crystal	space group	method	volume [A^3/atom]
Cu1 Ir2 Ta1	Immm	GAM	14.7